Compound & Space group & Theory & Shear modulus [GPa] & Young's modulus [GPa] \\
\hline
Bi3O4I & Pna2_1, No. 33 & r²SCAN+rVV10 & 15 & 40 \\
Y7Rh2Te2 & Imm2, No. 44 & r2SCAN & 29 & 76 \\
Fe8B2Sb & P422, No. 89 & r2SCAN & 41 & 113 \\
Rb2Cu2HfSe4 & P4_2/mcm, No. 132 & r2SCAN & 17 & 44 \\
MgSeO4·3H2O & P2_13, No. 198 & r2SCAN & 18 & 47 \\
AcCoSi3 & I4mm, No. 107 & r2SCAN & 69 & 172 \\
Ba2Nb4O7 & P4/mmm, No. 123 & r2SCAN & 83 & 213 \\
Be3Al4O9 & P-1, No. 2 & r2SCAN & 137 & 336 \\